According to TASK, triclinic C4H8N3O4As [#1] (remark: doubtful) has a hole effective mass (harmonic mean over directions) of 6.810 m_0. At the DFT (r2SCAN) level, rhombohedral Ge4Se2SnTe3 [#160] shows a hole effective mass (harmonic mean over directions) of 0.441 m_0. At the DFT (PBEsol) level, cotunnite-type CdF2 (biaxially strained by +2% in the (010) plane) (remark: doubtful: two programs disagree under PBEsol) shows a hole effective mass (harmonic mean over directions) of 5.724 m_0. At the DFT (PBEsol) level, tetragonal Li5PTe [#123] shows a hole effective mass (harmonic mean over directions) of 0.462 m_0, a Hill-averaged shear modulus GH of 29.77 GPa, a polycrystalline Young's modulus (Hill) of 69.82 GPa, a c11 of 88.94 GPa and a c12 of -6.19 GPa. According to DFT (r2SCAN), rhombohedral AsCd4P2Rb [#166] (remark: doubtful: the gap is so narrow that the bands may be inverted) has a hole effective mass (harmonic mean over directions) of 0.083 m_0. According to rVV10, C3H12InN [R3m] (at 3 GPa) (remark: doubtful) has a hole effective mass (harmonic mean over directions) of 1.202 m_0. According to DFT (PBEsol), Cu4ScInAl2S4Se4 [C2] (-2% biaxial strain in the (100) plane) has a hole effective mass (harmonic mean over directions) of 0.387 m_0, a strain energy per atom of 5.587 meV atom⁻¹ and an average in-plane stress (σxx + σyy)/2 (tensile > 0) of -2.057 GPa. At the DFT (r2SCAN) level, orthorhombic CSe2 [#64] (3 GPa) shows a hole effective mass (harmonic mean over directions) of 0.462 m_0. According to optB86b-vdW, O1-NiO2 [P-3m1] (-1.5% uniaxial strain along [0001]) (remark: doubtful: it relaxed to a cell whose proportions differ from the given one's by over 8%) has a hole effective mass (harmonic mean over directions) of 3.324 m_0, a strain energy per atom of 0.521 meV atom⁻¹ and a tension-positive uniaxial stress of -0.619 GPa. At the DFT (PBEsol) level, tetragonal O3SnSr (biaxially strained by +3% in the (001) plane) (remark: doubtful) shows a hole effective mass (harmonic mean over directions) of 1.755 m_0. According to AM05, tetragonal MoN4Na2Si [#82] (remark: doubtful) has a hole effective mass (harmonic mean over directions) of 1.593 m_0. According to DFT (r2SCAN), monoclinic AgAsK2S3Se [#8] (remark: doubtful) has a hole effective mass (harmonic mean over directions) of 1.671 m_0. At the rVV10 level, monoclinic C6N6S3 [#4] (2 GPa) shows a hole effective mass (harmonic mean over directions) of 2.663 m_0. At the r2SCAN+D4 level, monoclinic Al2Cl2SSe [#6] (+2.4% [010] uniaxial strain, lateral dimensions fixed) shows a hole effective mass (harmonic mean over directions) of 1.574 m_0 and an optical transition energy (median) of 8.045 eV. At the GAM level, rhombohedral Be2MgS5Zn2 [#160] (biaxially strained by -1% in the (10-10) plane) shows a hole effective mass (harmonic mean over directions) of 0.670 m_0, a strain energy per atom of 1.798 meV atom⁻¹ and an average in-plane stress (σxx + σyy)/2 (tensile > 0) of -1.426 GPa. According to DFT (PBEsol), hexagonal O2Si [#182] (-1% uniaxial deformation along [1-100]) has a hole effective mass (harmonic mean over directions) of 1.668 m_0, a strain energy per atom of 0.532 meV atom⁻¹ and a tension-positive uniaxial stress of -0.701 GPa. According to rev-vdW-DF2, rhombohedral In2MgS4 [#166] (remark: doubtful) has a hole effective mass (harmonic mean over directions) of 0.848 m_0. According to DFT-LDA, C10H2F2O2S2 [C2/c] has a hole effective mass (harmonic mean over directions) of 4.867 m_0. At the DFT (PBEsol) level, BaSr3Ti4O12 [Amm2] (on the lattice of BaSr3Zr4O12) (remark: doubtful) shows a hole effective mass (harmonic mean over directions) of 1.343 m_0. According to r2SCAN+rVV10, rhombohedral Cu3K2P2Rb [#166] has a hole effective mass (harmonic mean over directions) of 0.750 m_0. At the WC level, SrCa2Te3 [P-3m1] shows a hole effective mass (harmonic mean over directions) of 0.315 m_0 and an optical transition energy (median) of 4.627 eV. According to DFT (PBEsol), tetragonal CdN2Ti [#122] has a hole effective mass (harmonic mean over directions) of 0.901 m_0, a Hill-averaged shear modulus GH of 45.93 GPa, a polycrystalline Young's modulus (Hill) of 125.1 GPa, a c11 of 199.8 GPa and a c12 of 125.1 GPa. According to DFT (r2SCAN), orthorhombic Cu2S4ZnZr [#31] has a hole effective mass (harmonic mean over directions) of 1.079 m_0. At the DFT (r2SCAN) level, tetragonal FO4SeTl3 [#140] shows a hole effective mass (harmonic mean over directions) of 0.873 m_0.